| compound | system | functional | remark | result |
|---|---|---|---|---|
| N on O's site in amorphous In-Ga oxide (In:Ga = 1:2) | at an O site originally bonded to Ga at 1.87 Å, Ga at 1.88 Å, Ga at 2.04 Å | HSE06 | a learned potential made the glass; not checked against measurements, and a related check on crystals missed; one site in one model | reaction energy ΔE for V_O (charge 0) + ½N2 → filled site (charge -1) with EF at the conduction band minimum (negative if favourable) -0.79 eV; reaction energy ΔE for V_O (charge +2) + ½N2 → filled site (charge -1) with EF at the conduction band minimum (negative if favourable) -0.51 eV |
| F on O's site in amorphous InGaZnO4 of low density (5.53 g/cm³) | at an O site originally bonded to Ga at 1.91 Å, Zn at 2.01 Å, Zn at 2.03 Å, Zn at 2.19 Å | HSE06 (relaxed in HSE06) | a learned potential made the glass; not checked against measurements; one site in one model | reaction energy ΔE for V_O (charge 0) + ½F2 → filled site (charge +1) with EF at the conduction band minimum (negative if favourable) -4.81 eV; reaction energy ΔE for V_O (charge +2) + ½F2 → filled site (charge +1) with EF at the conduction band minimum (negative if favourable) -4.67 eV |
| Cl on O's site in amorphous In-Ga-Zn oxide (In:Ga:Zn = 2:3:1) | at an O site originally bonded to Ga at 1.83 Å, In at 2.01 Å, In at 2.33 Å | r²SCAN | a learned potential made the glass; not checked against measurements; one site in one model | reaction energy ΔE for V_O (charge 0) + ½Cl2 → filled site (charge +1) with EF at the conduction band minimum (negative if favourable) -0.77 eV; reaction energy ΔE for V_O (charge +2) + ½Cl2 → filled site (charge +1) with EF at the conduction band minimum (negative if favourable) -2.23 eV |
| N-for-O substitution in amorphous In-Ga oxide with 2 In to every 1 Ga | site-averaged | HISS | a learned potential made the glass; not checked against measurements, and a related check on crystals missed; the sites that gave a value needn't be typical | reaction energy ΔE for V_O (charge 0) + ½N2 → filled site (charge -1) with EF at the conduction band minimum (negative if favourable) -0.11 eV; reaction energy ΔE for V_O (charge +2) + ½N2 → filled site (charge -1) with EF at the conduction band minimum (negative if favourable) -0.18 eV |
| N on O's site in amorphous Ga-Zn oxide (Ga:Zn = 1:1) | at an O site originally bonded to Ga at 1.84 Å, Ga at 1.86 Å, Zn at 1.94 Å | HISS | a learned potential made the glass; not checked against measurements, and a related check on crystals missed; one site in one model | reaction energy ΔE for V_O (charge 0) + ½N2 → filled site (charge -1) with EF at the conduction band minimum (negative if favourable) -0.36 eV; reaction energy ΔE for V_O (charge +2) + ½N2 → filled site (charge -1) with EF at the conduction band minimum (negative if favourable) -2.13 eV |
| F on O's site in amorphous In-Zn oxide (In:Zn = 5:1) | mean over sites | HISS | a learned potential made the glass; not checked against measurements; the sites that gave a value needn't be typical | reaction energy ΔE for V_O (charge +2) + ½F2 → filled site (charge +1) with EF at the conduction band minimum (negative if favourable) -4.62 eV; reaction energy ΔE for V_O (charge 0) + ½F2 → filled site (charge +1) with EF at the conduction band minimum (negative if favourable) -5.23 eV |
| fluorine-on-oxygen substitutional defect in amorphous indium-gallium-zinc oxide (In:Ga:Zn molar ratio of 3:2:1) | O site with Ga–O = 2.00 Å and In–O = 2.15, 2.17, 2.23 Å before defect formation | DD-PBE0 | a learned potential made the glass; not checked against measurements; one site in one model | reaction energy ΔE for V_O (charge 0) + ½F2 → filled site (charge +1) with EF at the conduction band minimum (negative if favourable) -4.51 eV; reaction energy ΔE for V_O (charge +2) + ½F2 → filled site (charge +1) with EF at the conduction band minimum (negative if favourable) -4.58 eV |
| nitrogen-on-oxygen substitutional defect in amorphous indium-gallium-zinc oxide (In:Ga:Zn molar ratio of 1:3:2) | in place of an O atom that had two Ga neighbors at 1.82 and 1.83 Å and one Zn neighbor at 1.99 Å | HISS | a learned potential made the glass; not checked against measurements, and a related check on crystals missed; one site in one model | reaction energy ΔE for V_O (charge 0) + ½N2 → filled site (charge -1) with EF at the conduction band minimum (negative if favourable) -0.84 eV; reaction energy ΔE for V_O (charge +2) + ½N2 → filled site (charge -1) with EF at the conduction band minimum (negative if favourable) -3.45 eV |
| F on O's site in amorphous In-Ga-Zn oxide (In:Ga:Zn = 1:1:2) | at an O site originally bonded to Ga at 1.90 Å, Zn at 2.08 Å, In at 2.09 Å, Zn at 2.25 Å | HSE06 (relaxed in HSE06) | a learned potential made the glass; not checked against measurements; one site in one model; includes a lasting rearrangement of the glass | reaction energy ΔE for V_O (charge 0) + ½F2 → filled site (charge +1) with EF at the conduction band minimum (negative if favourable) -3.49 eV; reaction energy ΔE for V_O (charge +2) + ½F2 → filled site (charge +1) with EF at the conduction band minimum (negative if favourable) -3.76 eV |
| F-for-O substitution in amorphous Ga-Zn oxide with 1 Ga to every 5 Zn | at the oxygen site with four zinc nearest neighbours at 1.82, 2.05, 2.12 and 2.18 Å prior to defect formation | HSE06 (relaxed in HSE06) | a learned potential made the glass; not checked against measurements; one site in one model | reaction energy ΔE for V_O (charge 0) + ½F2 → filled site (charge +1) with EF at the conduction band minimum (negative if favourable) -3.79 eV; reaction energy ΔE for V_O (charge +2) + ½F2 → filled site (charge +1) with EF at the conduction band minimum (negative if favourable) -4.33 eV |
| chlorine-on-oxygen substitutional defect in amorphous indium-gallium-zinc oxide (In:Ga:Zn molar ratio of 2:1:2) | O site originally coordinated by Zn (1.98 Å) and two In (2.08 and 2.09 Å) | DD-PBE0 | a learned potential made the glass; not checked against measurements; one site in one model | reaction energy ΔE for V_O (charge 0) + ½Cl2 → filled site (charge +1) with EF at the conduction band minimum (negative if favourable) -1.62 eV; reaction energy ΔE for V_O (charge +2) + ½Cl2 → filled site (charge +1) with EF at the conduction band minimum (negative if favourable) -2.15 eV |
| F-for-O substitution in amorphous In-Ga oxide with 1 In to every 1 Ga | in place of an O atom that had two Ga neighbors at 1.84 and 1.85 Å and one In neighbor at 2.18 Å | HSE06 | a learned potential made the glass; not checked against measurements; one site in one model | reaction energy ΔE for V_O (charge 0) + ½F2 → filled site (charge +1) with EF at the conduction band minimum (negative if favourable) -4.02 eV; reaction energy ΔE for V_O (charge +2) + ½F2 → filled site (charge +1) with EF at the conduction band minimum (negative if favourable) -4.74 eV |
| F on O's site in amorphous In-Ga-Zn oxide (In:Ga:Zn = 2:1:1) | at an O site originally bonded to In at 2.10 Å, In at 2.17 Å, In at 2.19 Å, In at 2.38 Å | HISS | a learned potential made the glass; not checked against measurements; one site in one model | reaction energy ΔE for V_O (charge 0) + ½F2 → filled site (charge +1) with EF at the conduction band minimum (negative if favourable) -4.32 eV; reaction energy ΔE for V_O (charge +2) + ½F2 → filled site (charge +1) with EF at the conduction band minimum (negative if favourable) -5.93 eV |
| N on O's site in amorphous In-Ga-Zn oxide (In:Ga:Zn = 4:2:3) | at an O site originally bonded to In at 2.07 Å, In at 2.10 Å, In at 2.17 Å | HSE06 | a learned potential made the glass; not checked against measurements, and a related check on crystals missed; one site in one model | reaction energy ΔE for V_O (charge 0) + ½N2 → filled site (charge -1) with EF at the conduction band minimum (negative if favourable) 1.57 eV; reaction energy ΔE for V_O (charge +2) + ½N2 → filled site (charge -1) with EF at the conduction band minimum (negative if favourable) 1.74 eV |
| fluorine-on-oxygen substitutional defect in amorphous indium-gallium-zinc oxide (In:Ga:Zn molar ratio of 1:3:6) | O site with Ga–O = 1.84 Å and Zn–O = 1.99, 2.01, 2.07 Å before defect formation | DD-PBE0 | a learned potential made the glass; not checked against measurements; one site in one model | reaction energy ΔE for V_O (charge 0) + ½F2 → filled site (charge +1) with EF at the conduction band minimum (negative if favourable) -4.14 eV; reaction energy ΔE for V_O (charge +2) + ½F2 → filled site (charge +1) with EF at the conduction band minimum (negative if favourable) -5.17 eV |
| F_O in a-Ga2O3 | 3-fold O site, pre-defect bonds to Ga of 1.86/1.86/1.91 Å | HISS | a learned potential made the glass; not checked against measurements; one site in one model | reaction energy ΔE for V_O (charge 0) + ½F2 → filled site (charge +1) with EF at the conduction band minimum (negative if favourable) -3.20 eV; reaction energy ΔE for V_O (charge +2) + ½F2 → filled site (charge +1) with EF at the conduction band minimum (negative if favourable) -6.82 eV |
| N on O's site in amorphous In-Zn oxide (In:Zn = 2:1) | at an O site originally bonded to In at 2.05 Å, In at 2.10 Å, In at 2.20 Å, In at 2.34 Å | r²SCAN | a learned potential made the glass; not checked against measurements, and a related check on crystals missed; one site in one model; in a larger cell the conduction band may take its electrons | reaction energy ΔE for V_O (charge 0) + ½N2 → filled site (charge -1) with EF at the conduction band minimum (negative if favourable) 2.39 eV; reaction energy ΔE for V_O (charge +2) + ½N2 → filled site (charge -1) with EF at the conduction band minimum (negative if favourable) 4.29 eV |
| N-for-O substitution in amorphous In-Ga oxide with 3 In to every 1 Ga | O site with Ga–O = 1.85 Å and In–O = 2.17, 2.31, 2.32 Å before defect formation | r²SCAN | a learned potential made the glass; not checked against measurements, and a related check on crystals missed; one site in one model | reaction energy ΔE for V_O (charge 0) + ½N2 → filled site (charge -1) with EF at the conduction band minimum (negative if favourable) 0.14 eV; reaction energy ΔE for V_O (charge +2) + ½N2 → filled site (charge -1) with EF at the conduction band minimum (negative if favourable) 0.42 eV |
| chlorine-on-oxygen substitutional defect in amorphous indium-gallium-zinc oxide (In:Ga:Zn molar ratio of 3:1:1) | O site originally coordinated by Ga (1.83 Å) and two In (2.07 and 2.20 Å) | HSE06 | a learned potential made the glass; not checked against measurements; one site in one model | reaction energy ΔE for V_O (charge 0) + ½Cl2 → filled site (charge +1) with EF at the conduction band minimum (negative if favourable) -1.19 eV; reaction energy ΔE for V_O (charge +2) + ½Cl2 → filled site (charge +1) with EF at the conduction band minimum (negative if favourable) -1.33 eV |